B2GP-PLYP-D3(BJ)//ωB97X-D3(BJ) gives the gas-phase dissociative ionization e⁻ + YCp2H → YCpH + Cp⁺ + 2 e⁻ (remark: not checked against measurements) a thermodynamic threshold energy at 0 K of 12.96 eV. HSE06 ΔSCF on r2SCAN+rVV10 geometries gives a surface O atom (bonded to 2 Hf, and to Al of the adsorbate; 0.2 Å below the adsorbate-free surface's top heavy atom) beside the adsorbed product of the step O-H* + AlCl3 → O-AlCl2* + HCl on hydroxyl-covered monoclinic HfO₂(001) with a bridging OH density of 7.6 × 10¹⁴ cm⁻² (θ = 0.95 nm⁻²) (remark: its lab check passed, but had no case like this; the product may have lower forms) an EB(O 1s) (adsorbate-free surface E_vac = 0, calibrated to one experimental line) of 535.79 eV and a ΔEB(O 1s) relative to the substrate line of 0.48 eV. r2SCAN+rVV10 predicts that the band of the Hf-Cl stretch of Cl bonded to Hf (the lower in wavenumber of 2 such; one mode per cell) at the reacting site after the step N-H* + HfCl4 → N-HfCl3* + HCl on β-Si₃N₄(101̄0) (NH₂: 4.5 nm⁻², NH: 4.5 nm⁻²) (cell area 1.3 nm²) (remark: such values missed their lab check in r2SCAN+rVV10; the product may have lower forms; less sure, as it couples to atoms that were held) has a band position (harmonic approximation) of 306 cm-1. r2SCAN+rVV10 + harmonic transition-state theory on rescaled r2SCAN geometries and vibrations gives diffusion of interstitial P in trigonal Ni₂Al₃ (P3̄m1) (in its stable configuration P displaces Al and occupies its site, in the direction of fastest diffusion, which lies in the (001) plane) (remark: not checked against measurements; one saddle of the network is mostly a move of host atoms, with an assumed prefactor; most of the impurity would be trapped at vacancies, so a measured diffusivity would be lower) a log10 of the diffusion coefficient in m²/s at 100 °C of -20.1, a log10 of the diffusion coefficient in m²/s at 400 °C of -14.0, a log10 of the diffusion coefficient in m²/s at 800 °C of -11.2, an apparent activation energy of the diffusion coefficient at 400 °C of 1.00 eV and a log10 D0 (D0 in m²/s, T = 400 °C) of -6.5. rev-vdW-DF2 predicts that the band of the bend of GeH bonded to two Ge and Si (2 modes per cell) at the reacting site after the step Si-H* + Hf(NMe2)4 → Si-Hf(NMe2)3* + HNMe2 on Si0.5Ge0.5(100)-(2×1), with one H on each dimer atom (1.2 nm² cell) (remark: not checked against measurements; one random arrangement of the alloy; the product may have lower forms) has an integrated IR absorption intensity per cell, polarised along the surface normal of 0.3 km/mol. RPBE on rescaled rev-vdW-DF2 geometries predicts that substitutional Nb at a top-layer Ru site of Al/Ru-terminated RuAl(110) (remark: the same calculation in rev-vdW-DF2 missed its lab check on pure metals) has a substitution energy of Nb for Ru relative to bulk Nb and bulk Ru of 0.02 eV and a segregation energy E_seg with respect to the same type of site at a depth of 4.2 Å (negative if this site is favoured) of -0.48 eV. DFT (r2SCAN) predicts that Fe_In defect near the interface between amorphous HfO₂ and the amorphous In₃GaZn₂O₈ beneath it (6-coordinated site (all O) in amorphous In₃GaZn₂O₈, 0.7 Å away from interface 2) (remark: one site in one model; the glass itself may hold the carrier; includes a wider rearrangement of the stack) has an E(+1/0) − EV, with EV of amorphous In₃GaZn₂O₈ of 0.95 eV. harmonic transition-state theory on rev-vdW-DF2 predicts that the reaction Al(CH3CH(CH2)CH3)2* → Al(CH3CH(CH2)CH3)* + CH3CH(CH2)CH3* on Al-terminated NiAl(100) (remark: this method missed its lab check on barriers; the saddle has no imaginary mode on a rigid slab; the barrier may be too low, as DFT didn't follow the whole path) has a decadic logarithm of the forward rate coefficient in s⁻¹ at 200 °C of 10.9, a decadic logarithm of the forward rate coefficient in s⁻¹ at 300 °C of 11.2, a decadic logarithm of the forward rate coefficient in s⁻¹ at 400 °C of 11.5 and a log10 of the reverse rate coefficient in s⁻¹ per surface site at 300 °C, for unit coverages of the reacting species of 3.7.